| Compound | Space group | Case | Functional | Remark | Highest-frequency Γ mode without LO–TO splitting [cm⁻¹] |
|---|---|---|---|---|---|
| PbSiGe$_2$ | C2/m | ε = +3% along [010], all other strain components zero | DFT-r2SCAN | without LO-TO splitting | 363 |